Simulation summary

r2SCAN meta-GGA run on potassium manganese chloride (KMnCl3) (P-1, No. 2), neutral Cl vacancy (VCl) (site 3 of 3), 30-atom cell finished: net spin moment of the cell = 1 μB, largest spin moment on one atom = 4.386 μB
r2SCAN meta-GGA run on La3Pt2Si4 (C2/m) finished: lattice constant a = 11.47 Å, lattice constant b = 4.177 Å, lattice constant c = 8.464 Å
vdW-DF3-opt2 run on CaPt3B (P-6m2), N substituting for B, 1 in 6 finished: density of states within about 0.4 eV of the Fermi level = 0.307 states/eV per atom
r2SCAN meta-GGA run on Ga6As5Sb (Pmm2, No. 25), neutral As vacancy (VAs) (site 2 of 3), 24-atom cell (remark: doubtful: the moment doesn't fit the electron count, so bands are partly filled on this k-mesh) finished: theoretical gap between filled and empty levels = 0.000 eV
DFT (PBEsol) run on Rb2KCu3As2 (R-3m, No. 166) finished: mean electronic relative permittivity = 7.410, long-wavelength refractive index (mean over directions) = 2.722
r2SCAN meta-GGA run on CsAg2BrCl2 (Cmcm, No. 63) finished: hole mass (harmonic mean over directions) = 1.602 m_e, energy of mixing from CsAg2Br3 and CsAg2Cl3 in the Cmcm structure = -0.429 meV/atom
HSE06 hybrid DFT run on Ag4TeO4S (P2_13, No. 198), Ag-site Cd (CdAg) (3-fold site), 1 in 16 finished: theoretical widest gap near the Fermi level = 1.278 eV, theoretical gap between filled and empty levels = 0.000 eV
r2SCAN meta-GGA run on Ta3Mo (010) (Immm, No. 71), 6.9 Å film finished: mean distance to the nearest neighbour = 2.743 Å, distance between the film's outermost nuclei = 4.600 Å, shortest distance between two atoms = 2.732 Å
HSE06 hybrid DFT run on Ba2RuO2Se2 (C2/m, No. 12), Se-site As (AsSe), 12.5% As (remark: doubtful: the cells may differ in a second way, such as a distortion that only some of them made, so their differences needn't come from the stated change) finished: theoretical widest gap near the Fermi level = 0.853 eV, theoretical gap between filled and empty levels = 0.853 eV
r2SCAN meta-GGA run on BaAgGa3 (I4mm), (100) surface, 4.5 Å film finished: mean distance to the nearest neighbour = 2.781 Å, distance between the film's outermost nuclei = 2.719 Å, shortest distance between two atoms = 2.558 Å
optB88-vdW run on Cs2NaMnH6 (P-3m1), neutral Cs interstitial, 60-atom cell, from the pure elements (remark: doubtful: it includes the strain energy of another functional's geometry) finished: formation energy = 1.00 eV
HSE06 hybrid DFT run on CaMgGe (001) (Pnma, No. 62), 4.1 Å film finished: ionization potential = 2.79 eV